{"compound": "wurtzite AlN", "space_group": "P6_3mc", "system": "bismuth atom occupying an aluminum lattice site, 1/36 substitution", "method": "r2SCAN+rVV10", "calculated widest band gap in the vicinity of the Fermi level [eV]": 2.626, "calculated E_LUMO − E_HOMO [eV]": 2.626, "experiment": "undoped AlN (wurtzite, P63mc): band gap 6.2 eV (298 K)"}
{"compound": "Tl2CdGeS4(001)", "space_group": "I-42m", "system": "13.0 Å film", "method": "HSE", "calculated minimum vertical band gap [eV]": 0.617}